According to HSE06-D3//r²SCAN+rVV10, F2 adsorbed on Si(100)-(2×1), with one OH and one H on each dimer, and every OH on the same side of the row (coverage 0.85 per nm², reacted: split into 2 × F (on Si), 1 F-F bond opened) (remark: not checked against measurements) has a reactive adsorption energy E_ads vs. gas-phase adsorbate (more negative = stronger binding) of -7.97 eV.

According to ωB97M-V//r²SCAN+rVV10, MeSO3H adsorbed on dried amorphous SiO2, with strained, exposed Si and 1.4 free OH per nm² (coverage 0.69 per nm², reacted: split into CH3SO3 (on Si) and H (on O), 1 O-H bond opened) (remark: the same calculation in r2SCAN+rVV10 missed its lab check; one small patch, and a learned potential made the glass; the surface is metastable, as it has a lower form; other products may be lower) has a reactive adsorption energy E_ads vs. gas-phase adsorbate (more negative = stronger binding) of -3.05 eV.